First-principles data

PET-OMat-S (machine-learned potential) predicts that Pt2CaP2 [I4/mmm, No. 139] has a formation energy of -0.76 eV per atom.

DFT (LDA) gives TaP [P-6m2] a density of states within about 0.2 eV of the Fermi level of 0.148 states/eV per atom.